Calculated properties

compound & case & functional & remark & result \\
\hline
clean W(110) surface & inhibitor layer of (diethylamino)trimethylsilane (bound by SiMe3(NEt2) → SiC7H18N* + ½ H2), 1.48 nm² cell & r²SCAN+rVV10 & this method missed its lab check on layers' densities and losses & coverage-dependent reaction energy per added molecule (0 to 0.7 molecules per nm²) -1.52 eV; coverage-dependent reaction energy per added molecule (0.7 to 1.3 molecules per nm²) -1.29 eV; coverage-dependent reaction energy per added molecule (1.3 to 2 molecules per nm²) -1.22 eV \\
clean TiN(100) & ordered monolayer of the carboxylic acid C13H26O2 (R-COOH → RCOO* + ½ H2, R = dodecyl) & optB88-vdW on rev-vdW-DF2 geometries & not checked against measurements; a small difference, which magnifies errors & differential reaction energy per molecule from 3.20 to 3.74 molecules/nm² (negative = favorable) -4.4 eV; differential reaction energy per molecule from 3.74 to 4.48 molecules/nm² (negative = favorable) -4.0 eV \\
bare Cu(111) surface & ordered monolayer of the thiol C10H5F17S (R-SH → RS* + ½ H2, R = 1H,1H,2H,2H-perfluorodecyl) & optB88-vdW on rev-vdW-DF2 geometries & not checked against measurements; without the metal adatoms that real thiolates bind; a small difference, which magnifies errors & differential reaction energy per molecule from 2.60 to 3.04 molecules/nm² (negative = favorable) -4.6 eV; differential reaction energy per molecule from 3.04 to 3.64 molecules/nm² (negative = favorable) -1.9 eV \\
clean Mo(110) surface & inhibitor layer of octylphosphonic acid (bound by OctPO3H2 → PC8H18O3* + ½ H2), 1.54 nm² cell & rev-vdW-DF2//r²SCAN+rVV10 & r2SCAN+rVV10 missed its lab check on layers' densities and losses; its electronic state is in doubt & coverage-dependent reaction energy per added molecule (5.9 to 6.5 molecules per nm²) 7.34 eV \\
a-Al$_2$O$_3$ (7.2 OH/nm²) & inhibitor layer of butanal (bound by butanal → C4H8O*), 1.11 nm² cell & r²SCAN+rVV10 & this method missed its lab check on layers' densities and losses; one patch of a glass that a learned potential made; the slab has a lower form; this layer may not form & coverage-dependent reaction energy per added molecule (0 to 0.9 molecules per nm²) -0.81 eV; coverage-dependent reaction energy per added molecule (0.9 to 1.8 molecules per nm²) -0.89 eV; coverage-dependent reaction energy per added molecule (1.8 to 2.7 molecules per nm²) -0.51 eV; coverage-dependent reaction energy per added molecule (2.7 to 3.6 molecules per nm²) -0.87 eV; coverage-dependent reaction energy per added molecule (3.6 to 4.5 molecules per nm²) -1.09 eV; coverage-dependent reaction energy per added molecule (4.5 to 5.4 molecules per nm²) 0.66 eV \\
Cu$_2$O(100) model of the Cu native oxide, with 5.6 bridging OH sites per nm² & inhibitor layer of butanal (bound by butanal → C4H8O*), 1.43 nm² cell & r²SCAN+rVV10 & this method missed its lab check on layers' densities and losses; sensitive to the site; this layer may not form & coverage-dependent reaction energy per added molecule (0 to 0.7 molecules per nm²) -0.27 eV; coverage-dependent reaction energy per added molecule (0.7 to 1.4 molecules per nm²) -0.60 eV; coverage-dependent reaction energy per added molecule (1.4 to 2.1 molecules per nm²) -0.47 eV; coverage-dependent reaction energy per added molecule (2.1 to 2.8 molecules per nm²) -1.05 eV; coverage-dependent reaction energy per added molecule (2.8 to 3.5 molecules per nm²) -0.55 eV; coverage-dependent reaction energy per added molecule (3.5 to 4.2 molecules per nm²) -0.69 eV \\
bare rutile TiO2(110) & ordered monolayer of the thiol C4H10S (R-SH → RS* + H*, R = butyl, H* on a surface anion) & rev-vdW-DF2 & not checked against measurements; sensitive to the slab's thickness; a small difference, which magnifies errors; at one density or more, not every molecule is bonded to the surface; at one density or more, protons moved, so the layer isn't quite the equation's product & differential reaction energy per molecule from 3.49 to 5.23 molecules/nm² (negative = favorable) -0.2 eV \\
clean Co(0001) surface & inhibitor layer of bis(dimethylamino)dimethylsilane (bound by SiMe2(NMe2)2 → SiC6H17N2* + ½ H2), 1.47 nm² cell & RPBE//r²SCAN+rVV10 & r2SCAN+rVV10 missed its lab check on layers' densities and losses; another form might fill its gaps & coverage-dependent reaction energy per added molecule (0 to 0.7 molecules per nm²) 1.48 eV; coverage-dependent reaction energy per added molecule (0.7 to 1.4 molecules per nm²) 2.08 eV \\
methylated amorphous SiO$_2$ with 2.8 × 10¹⁴ Si-CH$_3$/cm² and 1.4 × 10¹⁴ OH/cm² (SiOCH model) & inhibitor layer of methanesulfonic acid (bound by MeSO3H + OH* → CH3SO3* + H2O), 1.45 nm² cell & HSE06-D3(BJ)//r²SCAN+rVV10 & r2SCAN+rVV10 missed its lab check on layers' densities and losses; another form might fill its gaps; one patch of a glass that a learned potential made; the slab may have a lower form & coverage-dependent reaction energy per added molecule (0 to 0.7 molecules per nm²) -0.31 eV; coverage-dependent reaction energy per added molecule (0.7 to 1.4 molecules per nm²) 0.85 eV \\
bare Pt(111) & inhibitor layer of acetic acid (bound by AcOH → C2H3O2* + ½ H2), 1.67 nm² cell & optB88-vdW//r²SCAN+rVV10 & r2SCAN+rVV10 missed its lab check on layers' densities and losses & coverage-dependent reaction energy per added molecule (0 to 0.6 molecules per nm²) -0.34 eV; coverage-dependent reaction energy per added molecule (0.6 to 1.2 molecules per nm²) -0.40 eV; coverage-dependent reaction energy per added molecule (1.2 to 2.4 molecules per nm²) -0.43 eV; coverage-dependent reaction energy per added molecule (2.4 to 3 molecules per nm²) -0.39 eV; coverage-dependent reaction energy per added molecule (3 to 4.2 molecules per nm²) -0.37 eV; coverage-dependent reaction energy per added molecule (4.2 to 4.8 molecules per nm²) -0.39 eV \\
pristine m-HfO$_2$($\bar{1}$11) & ordered monolayer of the thiol C12H23F3S (R-SH → RS* + H*, R = 12,12,12-trifluorododecyl, H* on a surface anion) & optB88-vdW on rev-vdW-DF2 geometries & not checked against measurements; a small difference, which magnifies errors; at one density or more, protons moved, so the layer isn't quite the equation's product & differential reaction energy per molecule from 2.29 to 4.58 molecules/nm² (negative = favorable) -1.8 eV \\
bare Ru(0001) & inhibitor layer of 1,3-dimethylimidazol-2-ylidene (bound by IMe → C5H7N2* + ½ H2), 1.57 nm² cell & r²SCAN+rVV10 & this method missed its lab check on layers' densities and losses & coverage-dependent reaction energy per added molecule (3.8 to 4.4 molecules per nm²) 0.97 eV \\